cubic CaSe(100) with a SiC(110) [F-43m] overlayer by r2SCAN+rVV10 -> work of separation (WoS) 0.64 J/m², smallest cross-interface atomic separation 2.55 Å, interface dipole 1.48 eV
a-Tm<sub>0.7</sub>Al<sub>0.3</sub>O<sub>0.91</sub>N<sub>0.39</sub> on GaN by DFT-r2SCAN (remark: a learned potential made the glass) -> insulator density 7.761 g/cm^3, relative permittivity of the insulating film at optical frequencies 4.187
a-HfZnO<sub>3</sub> on 4H-SiC by DFT-r2SCAN (remark: a learned potential made the glass) -> insulator density 7.639 g/cm^3, relative permittivity of the insulating film at optical frequencies 3.989
interface between Nb(110) and TiN(001) by r2SCAN+rVV10 -> interfacial cleavage energy 2.83 J/m², adhesion energy W<sub>ad</sub> (capped at twice the metal's surface energy) 2.83 J/m², contact angle 82 deg, equilibrium interfacial distance d<sub>0</sub> 2.17 Å
YIr2 on GaN(0001) by DFT-r2SCAN -> interfacial energy per unit area (γ<sub>int</sub>) 0.87 J/m²
Pmmn Cu3Al(100) on Pbcn W2C(010) by r2SCAN+rVV10 -> work of separation (WoS) 4.12 J/m², smallest cross-interface atomic separation 2.00 Å, contact potential difference Φ(Cu<sub>3</sub>Al) − Φ(W<sub>2</sub>C) 0.17 eV
Pnnm CuSe2(101) on P4mm BaTiO3(100) by r2SCAN+rVV10 with HSE06 band edges (remark: this method failed a lab check: a barrier's change between two metals on one substrate) -> E<sub>c</sub> − E<sub>F</sub> at the interface 1.35 eV, E<sub>F</sub> − E<sub>v</sub> at the interface 1.93 eV
CoGa on c-BN(110) by r2SCAN with HSE06 band edges (remark: this method failed its lab check) -> E<sub>c</sub> − E<sub>F</sub> at the interface 2.97 eV, E<sub>F</sub> − E<sub>v</sub> at the interface 2.82 eV
LaSn<sub>3</sub> on CdSe(0001) by r2SCAN with HSE06 band edges (remark: this method failed its lab check) -> E<sub>c</sub> − E<sub>F</sub> at the interface 0.04 eV, E<sub>F</sub> − E<sub>v</sub> at the interface 1.38 eV
cubic AlSb(100) with a cubic ScAl<sub>3</sub>(100) overlayer by r2SCAN+rVV10 with HSE06 band edges (remark: this method failed a lab check: a barrier's change between two metals on one substrate) -> E<sub>c</sub> − E<sub>F</sub> at the interface 1.03 eV, E<sub>F</sub> − E<sub>v</sub> at the interface 0.52 eV
monoclinic V<sub>2</sub>O<sub>5</sub>(001) with a monoclinic ZnSiO<sub>3</sub>(110) overlayer by r2SCAN+rVV10 -> work of separation (WoS) 0.29 J/m², smallest cross-interface atomic separation 2.10 Å, interface dipole 0.39 eV
Ta3Au on Si(111) by r2SCAN with HSE06 band edges (remark: this method failed its lab check) -> E<sub>c</sub> − E<sub>F</sub> at the interface 0.39 eV, E<sub>F</sub> − E<sub>v</sub> at the interface 0.73 eV
monoclinic LuNbO<sub>4</sub>(22-1) with a cubic HfO<sub>2</sub>(111) overlayer by r2SCAN+rVV10 -> work of separation (WoS) 3.00 J/m², smallest cross-interface atomic separation 2.16 Å, interface dipole -0.21 eV
monoclinic In<sub>2</sub>Ge<sub>2</sub>O<sub>7</sub>(111) grown on rhombohedral CdCN<sub>2</sub>(11-20) by r2SCAN+rVV10 with HSE06 band edges -> band offset VBM(In<sub>2</sub>Ge<sub>2</sub>O<sub>7</sub>) − VBM(CdCN<sub>2</sub>) -2.09 eV, band offset CBM(In<sub>2</sub>Ge<sub>2</sub>O<sub>7</sub>) − CBM(CdCN<sub>2</sub>) -1.81 eV
orthorhombic Co<sub>2</sub>Si(101) with a ZrSi2-type HfGe<sub>2</sub>(021) overlayer by r2SCAN+rVV10 -> work of separation (WoS) 3.49 J/m², smallest cross-interface atomic separation 2.25 Å, contact potential difference Φ(HfGe<sub>2</sub>) − Φ(Co<sub>2</sub>Si) -0.29 eV
P42/mnm MgF2(100) on I4/mmm WSi2(001) by r2SCAN+rVV10 (remark: an idealized interface; this method failed its lab check) -> relaxed-ion A/C of the interface -2.3 m²/F, additional equivalent oxide thickness (EOT) including ionic relaxation -0.8 Å